Computed values

theta-Al<sub>2</sub>O<sub>3</sub> [C2/m, monoclinic], interstitial K, minimum-energy geometry along the jump path / DFT-r2SCAN (remark: not checked against measurements) / lowest principal value of the elastic dipole tensor for q = +1, E<sub>F</sub> = E<sub>VBM</sub> (positive = expansive): 13.1 eV / P<sub>2</sub> (principal elastic dipole components ordered P<sub>1</sub> ≤ P<sub>2</sub> ≤ P<sub>3</sub>, positive = expansive), q = +1, E<sub>F</sub> = E<sub>VBM</sub>: 21.5 eV / maximum principal elastic dipole, charge +1, E<sub>F</sub> − E<sub>VBM</sub> = 0 (positive for expansion): 40.1 eV